r2SCAN, of the electrons alone, at long wavelengths predicts that Li₂CaSiO₄ (Pmc2₁, #26) has a refractive index of 1.689 and a linear birefringence of 0.001. a learned potential, harmonic, on a structure that the potential relaxed and DFT didn't gives Y₃ZrH₁₂ (Imm2, #44) a minimum optical mode frequency at Γ from a machine-learning force field (MLFF, imaginary modes negative) of -60 cm^-1, a highest Γ-point phonon frequency without LO-TO splitting (machine-learning potential) of 1564 cm^-1, a MLIP-predicted frequency of the softest cell-doubling mode (negative for an unstable mode) of -164 cm^-1, a largest imaginary phonon frequency from a machine-learning potential (given as negative, 0 if none) of -164 cm^-1 and a maximum phonon frequency (machine-learning potential) of 1566 cm^-1. r2SCAN, of the electrons alone, at long wavelengths predicts that Ge2SiO6 (C2) has a refractive index of 1.653 and a linear birefringence of 0.028. HSE06 gives KICl4 (I4/mcm) a calculated minimum direct energy gap of 3.43 eV. r2SCAN, of the electrons alone, at long wavelengths gives Tc₃SnAs₆ (Cmce, #64) a refractive index of 5.030 and a linear birefringence of 0.048. PBEsol predicts that LaRuGe₃ (I4mm, #107) has a 300 K nanowire resistivity for a square cross section 8 nm on a side of 30.2 μΩ-cm. r2SCAN gives RbK7ZnSn (P3m1) a crystal density of 1.41 g/cc, an energy relative to competing phases of 36 meV atom⁻¹, a cohesive energy E_c of 1.21 eV/atom and a total density of states (TDOS) at E_F of 0.60 per eV per atom. r2SCAN+rVV10 gives breithauptite (NiSb) a crystal density of 8.85 g/cc, a cohesive energy E_c of 4.13 eV/atom and a total density of states (TDOS) at E_F of 0.42 per eV per atom. Experimentally, it has a density of 8.23 g/cm³ (breithauptite, specific gravity). r2SCAN+rVV10 predicts that LiAgSO₄ (I4̄, #82) has a net spin moment of 0.0 μ_B/atom. r2SCAN predicts that HB4O5F3 (Pc) has a crystal density of 2.64 g/cc, an energy relative to competing phases of 24 meV atom⁻¹ and a cohesive energy E_c of 5.90 eV/atom. a learned potential, at 300 K with vibrations, on a structure that the potential relaxed and DFT didn't gives GdCo₂B₆ (Immm, #71) a MLIP atomic volume at 300 K with phonon contributions of 8.95 Å^3/atom. r2SCAN gives CsKP₃ (Fmmm, #69) a net spin moment of 0.0 μ_B/atom. HSE06, of the electrons alone, at long wavelengths gives Ba₂Si (Fm3̄m, #225) a linear birefringence of 0.000 and a refractive index of 3.340. HSE06 gives TaOsSb (F4̄3m, #216) a calculated bandgap of 1.2 eV. a learned potential, quasi-harmonic to first order, on a structure that the potential relaxed and DFT didn't gives Nd₂Ni₃As₄ (C222, #21) a direction-averaged linear CTE at 300 K (MLIP) of 12.4 10⁻⁶/K, an average linear CTE (300–1000 K, MLIP) of 12.9 10⁻⁶/K, a MLIP-predicted mode-averaged Gruneisen parameter at T = 300 K of 1.89, a thermal pressure coefficient at 300 K from a machine-learning potential of 4.21 MPa/K, an axial thermal expansivity along a at T = 300 K using a machine-learned force field of 14.4 10⁻⁶/K and an α_b (300 K, MLIP) of 8.8 10⁻⁶/K. r2SCAN predicts that CaGa₂Se₂Br₂ (P3m1, #156) has a largest principal effective mass of holes of 2.45 m_0, an energy separation to the next band at the valence band maximum of 1.16 eV, a minimum CB to CB+1 separation ΔE_min around the CBM of 0.97 eV, a minimum splitting between the top two valence bands near the VBM of 0.98 eV and an electron effective mass averaged in the layer plane from r2SCAN of 0.17 m_0.